Formula, Space group, Case, Functional, Computed E_g^dir [eV], Total energy per atom referenced to zero strain [meV per atom], ⟨σ_∥⟩ (tension positive) [GPa]
GaLiSSe, "I212121, orthorhombic", -3% biaxial strain parallel to (010), HSE, 3.723, 8.715, -2.228